Simulation summary

Hf$_4$Zr$_2$SiN$_8$ (space group I4/mmm) | r²SCAN | ΔE$_f$ -1.68 eV atom⁻¹
Lu4Ga12H (space group C2/m), no spin | r²SCAN | volumetric mass density 8.67 g/cm³ | cohesive energy (E$_{coh}$) 3.57 eV atom⁻¹ | density of states at the Fermi level 0.224 per eV per atom